DFT results

MnFeBr4 in #166, neutral H in an interstitial position (H_i), supercell of 24 atoms; r²SCAN+rVV10 (remark: doubtful: the cell, or its vacuum, may be too small for this result); largest shift of a host atom: 0.701 Å
L12 LaSn3 in Pm-3m, neutral Sn interstitial, 32-atom cell; DFT-PBEsol; largest shift of a host atom: 0.598 Å
Hf2Zr2TaS10 in P-3m1, neutral O interstitial, 45-atom cell; r²SCAN+D3(BJ); largest shift of a host atom: 0.891 Å
KLaSiS4 in P21, neutral H interstitial, 28-atom cell; DFT-r2SCAN; largest shift of a host atom: 0.344 Å
SrZnB2O5 in #5, neutral native Zn interstitial (Zn_i), supercell of 27 atoms; DFT-r2SCAN; largest shift of a host atom: 1.353 Å
HgTl2SnI4 in #12, neutral He in an interstitial position (He_i), supercell of 24 atoms; DFT-r2SCAN; largest shift of a host atom: 0.879 Å
Y5Si3 in #140, neutral N in an interstitial position (N_i), supercell of 32 atoms; DFT-r2SCAN; largest shift of a host atom: 0.135 Å
PbCd5S2Se4 in #8, neutral H in an interstitial position (H_i), supercell of 36 atoms; DFT-r2SCAN; largest shift of a host atom: 0.464 Å
Sn7SiGe8 in Cm, neutral Ge vacancy (site 8 of 8), 48-atom cell; DFT-r2SCAN; largest shift of a host atom: 2.183 Å
KCr5S8 in #12, neutral native K interstitial (K_i), supercell of 28 atoms; DFT-r2SCAN (remark: not the ground state); largest shift of a host atom: 1.344 Å
InGaZnO4 in #160, neutral native Zn interstitial (Zn_i), supercell of 28 atoms; DFT-r2SCAN; largest shift of a host atom: 0.755 Å
ScHf2Al9 in #123, neutral B in an interstitial position (B_i), supercell of 24 atoms; DFT-r2SCAN; largest shift of a host atom: 0.179 Å
Mo3ReS6Te2 in #25, neutral native Te interstitial (Te_i), supercell of 24 atoms; r²SCAN+D3(BJ); largest shift of a host atom: 2.863 Å
InGa3Al4N8 in P1, neutral In interstitial, 32-atom cell; DFT-r2SCAN (remark: doubtful: the result may have an error that comes from the set-up or the analysis); largest shift of a host atom: 3.968 Å
SnSi11 in #21, neutral Li in an interstitial position (Li_i), supercell of 48 atoms; DFT-r2SCAN; largest shift of a host atom: 0.062 Å
RbNaPtAs2 in #15, neutral Li in an interstitial position (Li_i), supercell of 30 atoms; DFT-r2SCAN; largest shift of a host atom: 0.854 Å